Task: estimate the r2SCAN result for the (001) surface of kesterite Cu2ZnSnSe4 (I-4) (ending in half a plane of Se over CuZn and, on the other side, ending in half a plane of Se over CuSn).
Answer: mean surface energy γ 0.75 J/m^2 and mean direction-averaged surface stress (tensile positive) 0.3 N/m

Task: estimate the r2SCAN result for the (0 2 1) facet of HfZr2N (hafnium zirconium nitride) (Cmc21) (Zr termination above Zr and Zr and, on the other side, Hf termination above Hf and N).
Answer: mean surface energy γ 2.18 J/m^2 and mean direction-averaged surface stress (tensile positive) 2.2 N/m

Task: estimate the r2SCAN result for the (001) surface of Sc5O7 (C2/m) (ending in O over Sc).
Answer: mean surface energy γ 1.29 J/m^2 and mean direction-averaged surface stress (tensile positive) -2.9 N/m

Q: What does r2SCAN give for the (10-11) facet of Ni6ZnAl8 intermetallic (R-3) (Zn termination above Ni and, on the other side, Ni termination above Al, Al, Ni, Al, Ni, Al, Al, Ni and Al)?
A: The mean surface energy γ is 2.06 J/m^2 and the mean direction-averaged surface stress (tensile positive) is 0.7 N/m.

Q: What does r2SCAN give for the (11-20) facet of YRu3B2 (yttrium ruthenium boride) (P6/mmm) (2 Ru termination above YRuB2 and, on the other side, YRuB2 termination above 2 Ru)?
A: The mean surface energy γ is 2.50 J/m^2 and the mean direction-averaged surface stress (tensile positive) is 1.1 N/m.

Q: What does r2SCAN give for the (1 0 0) facet of Sc2RuAg3 intermetallic (P4/mmm) (Sc2Ag termination above RuAg2 and, on the other side, RuAg2 termination above Sc2Ag)?
A: The mean surface energy γ is 1.66 J/m^2 and the mean direction-averaged surface stress (tensile positive) is 1.6 N/m.

Task: estimate the r2SCAN+rVV10 result for the (11-20) facet of Sr14Sn3As12 (strontium tin arsenide) (R3) (As termination above Sr).
Answer: mean surface energy γ 0.93 J/m^2 and mean direction-averaged surface stress (tensile positive) 0.0 N/m

Task: estimate the r2SCAN result for the (1 1 1) facet of Sr6Mg23 intermetallic (Fm-3m) (2 Mg (out of 3 Mg) termination above Mg and, on the other side, Mg (out of 3 Mg) termination above Mg).
Answer: mean surface energy γ 0.70 J/m^2 and mean direction-averaged surface stress (tensile positive) 0.4 N/m